Simulation summary

Calculations on Zr4Al3 [P6/mmm] (0.2 at.% excess Zr) with PBEsol + transition-state theory with r2SCAN vibrations (remark: the same calculation in r2SCAN missed its lab check on diffusion in compounds; leaves out a mechanism that could be faster; a lower path may exist) yield an activation energy for net-transport (non-tracer) diffusion of Zr along the c axis at 300 °C of 3.12 eV, a base-10 logarithm of the net-transport diffusion coefficient of zirconium along [001], as distinct from its tracer value, in cm²/s at 100 °C of -42.2, a base-10 logarithm of the net-transport diffusion coefficient of zirconium along [001], as distinct from its tracer value, in cm²/s at 300 °C of -27.5 and a base-10 logarithm of the net-transport diffusion coefficient of zirconium along [001], as distinct from its tracer value, in cm²/s at 400 °C of -23.4.
With PBEsol + transition-state theory with r2SCAN vibrations, we obtain for orthorhombic ZrSi [Cmcm, #63] (ideal stoichiometry) (remark: the same calculation in r2SCAN missed its lab check on diffusion in compounds; a lower path may exist) an activation energy for net-transport (non-tracer) diffusion of Zr along the c axis at 300 °C of 5.81 eV, a base-10 logarithm of the net-transport diffusion coefficient of zirconium along [001], as distinct from its tracer value, in cm²/s at 100 °C of -78.7, a base-10 logarithm of the net-transport diffusion coefficient of zirconium along [001], as distinct from its tracer value, in cm²/s at 300 °C of -51.3 and a base-10 logarithm of the net-transport diffusion coefficient of zirconium along [001], as distinct from its tracer value, in cm²/s at 400 °C of -43.7.